First-principles data

## bare TiN(100), inhibitor layer of 1,3-dimethylimidazol-2-ylidene (bound by IMe → C5H7N2* + ½ H2), 1.78 nm² cell
r2SCAN+rVV10 results
remark: this method missed its lab check on layers' densities and losses
reaction energy per added molecule (from 3.4 to 3.9 per nm²): -0.03 eV

## SrNi₂Al₉ [P6/mmm, no. 191], r2SCAN structure
LAK + Boltzmann transport with a constant relaxation time results
remark: the same calculation in r2SCAN missed its lab check on Hall coefficients for a constant mean free path; the mean Hall coefficient's sign depends on the scattering that is assumed
ordinary weak-field Hall coefficient at 295 K (negative if electron-like) (field along a): 5.34 ×10⁻¹⁰ m³/C
ordinary weak-field Hall coefficient at 295 K (negative if electron-like) (field along c): 0.836 ×10⁻¹⁰ m³/C
ordinary weak-field Hall coefficient at 295 K (negative if electron-like) (averaged over directions): 3.84 ×10⁻¹⁰ m³/C